Q: What does optB88-vdW give for the (100) face of tetragonal BaIr2Sn2 (I4/mmm) (4.4 Å slab) (remark: doubtful: it includes the strain energy of another functional's geometry)?
A: The surface energy σ is 1.01 J/m².

Q: What does r²SCAN give for a neutral V(Ge) center (site 6 of 6) in triclinic Ge3Sn4 (P1) (28-atom host supercell, Sn-rich regime)?
A: The defect formation enthalpy ΔH_f is 2.07 eV.